Computed values

[r²SCAN+rVV10] SiO2(101) (α-cristobalite, 4.9 single silanols/nm²), band of the O-H stretch of OH bonded to Si (the lower in wavenumber of 2 such; 2 modes per cell) at the reacting site after the step O-HfCl3* + Me2NNH2 → O-HfCl2(NHNMe2)* + HCl (earlier: HfCl4 binds at O-H and loses Cl as HCl), computational cell 1.6 nm² in area (remark: the product may have lower forms): mean length of the stretching bonds = 0.962 Å, Cartesian force constant between the bond's two atoms (along the bond) = 49.6 eV/Å²
[r²SCAN+rVV10] SH/H-terminated Ge(100)-(2×1) (one of each per dimer, all SH on the same side of the dimer row), band of the Ge-S stretch of SH bonded to Ge (2 modes per cell) at the reacting site before the step S-H* + HfCl4 → S-HfCl3* + HCl, computational cell 1.3 nm² in area: mean length of the stretching bonds = 2.252 Å, Cartesian force constant between the bond's two atoms (along the bond) = 9.9 eV/Å²